| Formula | Symmetry | System | Theory | Remark | Result |
|---|---|---|---|---|---|
| gas-phase reaction Hf(CF3)Cl3 → Hf(CF3)Cl2 + Cl | - | - | a collision-limit estimate on ωB97M(2)//PBE0-D3(BJ) | not checked against measurements; a species has a lower, rearranged form | log10 of the upper limit to the high-pressure-limit rate constant (s⁻¹) at 200 °C -39.3; log10 of the upper limit to the high-pressure-limit rate constant (s⁻¹) at 300 °C -29.3; log10 of the upper limit to the high-pressure-limit rate constant (s⁻¹) at 400 °C -22.2 |
| lutetium-doped Hf0.5Zr0.5O2 in the polar Pca2_1 phase, Lu on 12.5% of cation sites with compensating V_O on 3.12% of O sites | - | at zero stress, single quasirandom Hf14Zr14Lu4O62 supercell without domain walls, tensor axes: 1 long axis, 3 along P (P = 0 in fluorite) | DFT (PBEsol) | not checked against measurements | piezoelectric coefficient e31 0.27 C/m²; piezoelectric coefficient e32 -0.99 C/m²; piezoelectric coefficient e15 0.24 C/m²; piezoelectric coefficient e24 0.79 C/m² |
| 4-monolayer-thick WSe2 nanosheet in an AbA-BcB-AbA-BaB arrangement | - | sites labeled bottom to top, uppercase for anions and lowercase for cations | rev-vdW-DF2 with spin-orbit coupling | not checked against measurements | avg. ESP at layer 2 atoms minus avg. ESP at layer 1 atoms (bottom-up numbering) -40.3 mV; avg. ESP at layer 3 atoms minus avg. ESP at layer 2 atoms (bottom-up numbering) 49.6 mV; avg. ESP at layer 4 atoms minus avg. ESP at layer 3 atoms (bottom-up numbering) -8.8 mV |
| extra In atom in porous OSG (SiCOH) with CH3:Si = 2:3 | - | q = +1, mean over supercells | PBEsol on r2SCAN geometries | not checked against measurements; the glass is a bond-switching model | barrier for 10 Å migration out of its deepest site 0.41 eV |
| atomic F adsorbed on Pt(111), with a quarter layer of O in fcc hollows (2×2) | - | at an adsorbate coverage of 0.94 per square nanometre | r2SCAN+rVV10 | not checked against measurements; the program warned about an electronic state | ΔE_ads (negative means binding) -3.01 eV; E_ads (vs. ½ F2) -2.15 eV |
| H2O(ads) → OH(ads) + H(ads) on NiSi(111) with mixed Ni/Si termination | - | - | r2SCAN+rVV10//rev-vdW-DF2 | the same calculation in rev-vdW-DF2 missed its lab check | transition-state energy relative to the adsorbed reactant 0.31 eV; transition-state energy relative to the gas-phase reactant -0.47 eV |
| gas-phase reaction of Ru(C6H6) with H2 giving the oxidative-addition product RuH2(C6H6) | - | - | r2SCAN-D4//ωB97X-D3(BJ) (ωB97X-V for some structures) | the same calculation in ωB97M-V missed its lab check on transition metals' reaction enthalpies | molar reaction enthalpy Δ_rH at T = 298 K -147.3 kJ mol⁻¹ |
| Al2SiO5-on-GaN heterostructure with (0001) substrate orientation | - | mean line of the regular N atoms inside the GaN in a stack | PBEsol on HSE06 geometries | one small model of the interface | standard deviation of the site-resolved initial-state N 1s XPS shifts 0.06 eV |
| otherwise clean Ge(001)-2×1 under +1.5% in-plane strain | - | reaction SiH2* → SiH* + H* (decomposition of an adsorbed fragment; the group's H moves to a surface Ge atom that is bonded to its site) bridging neighbouring atoms of two dimers in one row (Ge and Ge), surface cell area 2.64 nm² | rev-vdW-DF2//r2SCAN+rVV10 | not checked against measurements; a state with two lone dangling bonds may have a lower, spin-polarized form | energy change of the reaction 0.12 eV |
| one Au atom on free-standing pristine monolayer GaS | - | - | HSE06+rVV10 on r2SCAN+rVV10 geometries | the same calculation in r2SCAN+rVV10 missed its lab check | binding energy at the global-minimum site with respect to the free atom, positive if bound 1.26 eV; saddle-point energy for passing through, measured from the free-atom limit 0.33 eV |
| clean Mo(110) | - | reaction MoOF4 → MoOF3* + F* at a full inhibitor layer of butanethiol (bound by BuSH → C4H9S* + ½ H2; 5.9 per nm²), supercell area 1.54 nm², p_gas = 10 Pa | transition-state theory on r2SCAN+rVV10 | not checked against measurements; from a constrained structure, not a true saddle; the adsorbed precursor is ionized, so this holds only at about one per cell; the inhibitors move aside, over an unknown barrier; the top may be a constrained point on the way into the layer; with estimated vibrations | Arrhenius activation energy of the surface reaction starting from the adsorbed state at 400 °C 1.47 eV; log10 of the forward prefactor in s⁻¹ at 400 °C, with the adsorbed state as the initial state 12.2; common logarithm of the forward reaction rate coefficient (per second, from the adsorbed state) at 400 °C 1.2; log10(r_fwd / s⁻¹) per site at 400 °C, reverse reaction neglected -2.1 |
| bare C54-TiSi2(001) | - | surface Ti atom (bonded to H and 8 Si, and to Si of the adsorbate; 0.1 Å below the adsorbate-free surface's top heavy atom; one of 2 alike) beside reacted Si2H6 (split into 2 × SiH3 (on Si and Ti)), coverage 0.64 per nm² | PBEsol ΔSCF on r2SCAN+rVV10 geometries | its lab check passed, but had no case like this; the thin slab distorts; the surface is metastable, as it has a lower form; other products may be lower | binding energy offset of the titanium 2p3/2 photoemission peak from the substrate's own peak 0.27 eV |
| CH3CH2NHCH3 adsorbate on Ru(10-15) | - | - | optB88-vdW//rev-vdW-DF2 | the same calculation in rev-vdW-DF2 missed its lab check on binding energies | harmonic free energy of adsorption at 10 Pa and 200 °C -0.47 eV; harmonic free energy of adsorption at 10 Pa and 300 °C -0.21 eV; harmonic free energy of adsorption at 10 Pa and 400 °C 0.06 eV |
| RuAl | Pm-3m, #221 | vacancy-mediated migration of silicon, substitutional on the Al site, paired with V_Al | optB86b-vdW on r2SCAN geometries | not checked against measurements; a structure wasn't relaxed in its final electronic state; the vacancy wasn't relaxed in its final electronic state | E_b(solute–vacancy), with E_b > 0 for attraction 0.01 eV |
| amorphous In-Ga-Zn-O (In:Ga:Zn = 3:1:1) | - | In atom (with a share of the trapped electrons; neighbours O at 2.04, 2.15, 2.19 and 2.53 Å; nearest metal Ga at 2.67 Å; 2.87 Å from the defect) at an O vacancy holding one H (charge -1; as H on metal; the missing O was bonded to 3 In and 1 Ga; nearest metals Ga at 1.7 Å, In at 2.4 Å, In at 2.6 Å, In at 2.9 Å and In at 3.4 Å) | HSE06 ΔSCF on r2SCAN geometries | not checked against measurements; a learned potential made the glass; it may ionize in a larger cell; metals trap two of the electrons, and in HSE06 such forms are almost never as stable as charge +1; includes a lasting rearrangement of the glass; without the cell's charged background, about 0.2 eV higher per unit of positive charge | E_B(In 3d) − ⟨E_B(In 3d, defect-free film)⟩ -0.61 eV |
| N,N'-di-tert-butylacetamidine adsorbed on α-cristobalite SiO2(101) with 4.9 single silanols per nm² | - | coverage 0.61 per nm², intact | r2SCAN+rVV10 | this method missed its lab check | ΔE_ads (negative means binding) -1.22 eV |